Simulation summary

crystal & symmetry & system & functional & density of states within about 0.2 eV of the Fermi energy [states/eV per atom] \\
\hline
PdNiSi$_{2}$ & Pmn2$_{1}$ & -3.6% isotropic strain within the (010) plane & DFT (LDA) & 0.282 \\